Compound & Symmetry & Case & Functional & Remark & Result \\
\hline
HfZrO$_{4}$ (hafnium zirconium oxide) & Pc, #7 & Sc on the Hf site paired with Ta on the Hf site, polar orthorhombic phase, Hf and Zr in alternate (001) planes, charge +1, spin 1/2, about C1 symmetry, nucleus: Sc with 7 O at 2.11 to 2.42 Å, part of the defect, 2.16 Å from the atom with the most spin & hybrid DFT (HSE06) & - & net spin on the atom (in its Voronoi cell) -0.010 electrons; net s spin on the atom (in its PAW sphere) -0.001 electrons; net p spin on the atom (in its PAW sphere) -0.002 electrons; net d spin on the atom (in its PAW sphere) -0.010 electrons \\
A-La$_{2}$O$_{3}$ & - & Ti on the La site, charge +2, spin 1/2, about Cs symmetry, nucleus: La with 7 O at 2.31 to 2.69 Å, 2.67 Å from the atom with the most spin & PBEsol on HSE06 geometries & - & net spin on the atom (in its Voronoi cell) 0.010 electrons \\
MgO (magnesium oxide) & - & Sc on the Mg site paired with Sc on the Mg site, charge +1, spin 1/2, about D2h symmetry, nucleus: Sc with 6 O at 2.11 to 2.17 Å, part of the defect and with the most spin, mean of 2 alike & r2SCAN on HSE06 geometries & - & net spin on the atom (in its Voronoi cell) 0.396 electrons \\
3C-SiC & F-43m & Pt on Si's site, 3C polytype, charge -1, spin 3/2, about Td symmetry, nucleus: Si with 4 C at 1.87 to 1.89 Å, 6.17 Å from the atom with the most spin, mean of 12 alike & r2SCAN on HSE06 geometries & - & net spin on the atom (in its Voronoi cell) 0.005 electrons \\
GaP (gallium phosphide) & - & N on the P site paired with a Ga-site vacancy, charge -1, spin 1, about C3v symmetry, nucleus: Ga with 4 P at 2.36 to 2.37 Å, 4.6 Å from the atom with the most spin, mean of 6 alike & r2SCAN on HSE06 geometries & - & net spin on the atom (in its Voronoi cell) -0.001 electrons \\
monoclinic HfO$_{2}$ & P2$_{1}$/c, #14 & Ag interstitial, charge 0, spin 1/2, about C1 symmetry, nucleus: Hf with 7 O at 2.09 to 2.32 Å and 1 Ag at 2.57 Å, 2.57 Å from the atom with the most spin & DD-PBE0 on HSE06 geometries & this charge is never the stable one & net spin on the atom (in its Voronoi cell) 0.136 electrons \\
Si & - & Au on a lattice site paired with In on a lattice site, charge 0, spin 1, about C3v symmetry, nucleus: In with 3 Si at 2.54 Å and 1 Au at 2.75 Å, part of the defect, 2.75 Å from the atom with the most spin & hybrid DFT (HSE06) & the ground state is unsure & net spin on the atom (in its Voronoi cell) 0.015 electrons; net s spin on the atom (in its PAW sphere) -0.004 electrons; net p spin on the atom (in its PAW sphere) 0.017 electrons; net d spin on the atom (in its PAW sphere) 0.018 electrons \\
monoclinic ZrO$_{2}$ & P2$_{1}$/c, #14 & Ga on the Zr site paired with Si on the Zr site, charge 0, spin 1/2, about C1 symmetry, nucleus: Si with 4 O at 1.64 to 1.66 Å, part of the defect, 2.88 Å from the atom with the most spin & DD-PBE0 on HSE06 geometries & a lower, rearranged state exists & net spin on the atom (in its Voronoi cell) -0.005 electrons \\
AlN (aluminum nitride) & - & Hf on the Al site paired with a N-site vacancy, charge -1, spin 1/2, about C1 symmetry, nucleus: Hf with 4 N at 2.09 to 2.93 Å, part of the defect and with the most spin & r2SCAN on HSE06 geometries & - & net spin on the atom (in its Voronoi cell) 0.329 electrons \\
β-Si3N4 & P63/m & Se on N's site, charge -2, spin 1/2, on the N site with 3 Si at a mean 1.74 Å, about C1 symmetry, nucleus: Si with 4 N at 1.70 to 1.75 Å, 5.51 Å from the atom with the most spin & DD-PBE0 on HSE06 geometries & this charge is never the stable one & net spin on the atom (in its Voronoi cell) 0.004 electrons \\
sapphire (Al$_{2}$O$_{3}$) & - & Mg on the Al site paired with Y on the Al site, charge 0, spin 1/2, about C1 symmetry, nucleus: Y with 8 O at 2.07 to 3.05 Å, part of the defect, 4.12 Å from the atom with the most spin & hybrid DFT (HSE06) & - & net spin on the atom (in its Voronoi cell) 0.012 electrons; net s spin on the atom (in its PAW sphere) 0.002 electrons; net p spin on the atom (in its PAW sphere) 0.020 electrons; net d spin on the atom (in its PAW sphere) 0.013 electrons; net f spin on the atom (in its PAW sphere) 0.004 electrons \\
InP (indium phosphide) & - & In-on-P antisite, charge +1, spin 3/2, about Td symmetry, nucleus: P with 4 In at 2.55 to 2.56 Å, 8.38 Å from the atom with the most spin, mean of 12 alike & DD-PBE0 on HSE06 geometries & - & net spin on the atom (in its Voronoi cell) 0.016 electrons \\
cubic Y$_{2}$O$_{3}$ & - & Si on the Y site paired with Zr on the Y site, charge +1, spin 1/2, on the Y site with 6 O at a mean 2.28 Å and the Y site with 6 O at a mean 2.28 Å, about C1 symmetry, nucleus: Y with 6 O at 2.21 to 2.66 Å, 3.98 Å from the atom with the most spin & hybrid DFT (HSE06) & this charge is never the stable one & net spin on the atom (in its Voronoi cell) 0.124 electrons; net s spin on the atom (in its PAW sphere) 0.007 electrons; net p spin on the atom (in its PAW sphere) 0.023 electrons; net d spin on the atom (in its PAW sphere) 0.047 electrons; net f spin on the atom (in its PAW sphere) 0.002 electrons \\
rutile TiO2 & P42/mnm & vacancy of O, charge 0, spin 1, about C1 symmetry, nucleus: O with 3 Ti at 1.87 to 2.00 Å, 9.32 Å from the atom with the most spin & r2SCAN on HSE06 geometries & - & net spin on the atom (in its Voronoi cell) 0.011 electrons \\
cubic BN & F$\bar{4}$3m, #216 & Si on the B site paired with a N-site vacancy, charge -1, spin 1/2, about C1 symmetry, nucleus: N with 4 B at 1.55 to 1.58 Å, 1.55 Å from the atom with the most spin & r2SCAN on HSE06 geometries & - & net spin on the atom (in its Voronoi cell) 0.036 electrons \\
zinc-blende GaAs & F-43m & Au on Ga's site, charge 0, spin 1, about C3v symmetry, nucleus: Ga with 4 As at 2.45 to 2.47 Å, 3.99 Å from the atom with the most spin, mean of 6 alike & DD-PBE0 on HSE06 geometries & the ground state is unsure; sensitive to the k-mesh & net spin on the atom (in its Voronoi cell) 0.019 electrons \\
diamond-cubic Ge & Fd-3m & interstitial H, at the measured lattice, charge 0, spin 1/2, about D3d symmetry, nucleus: Ge with 4 Ge at 2.45 Å, 4.02 Å from the atom with the most spin, mean of 12 alike & DD-PBE0 on HSE06 geometries & this charge is never the stable one; probably depends on the cell's size & net spin on the atom (in its Voronoi cell) 0.003 electrons \\
HfSiO4 & I41/amd & Co on Hf's site, charge -1, spin 2, about C2v symmetry, nucleus: Si with 4 O at 1.63 to 1.64 Å, 3.61 Å from the atom with the most spin, mean of 2 alike & PBEsol on HSE06 geometries & - & net spin on the atom (in its Voronoi cell) 0.009 electrons \\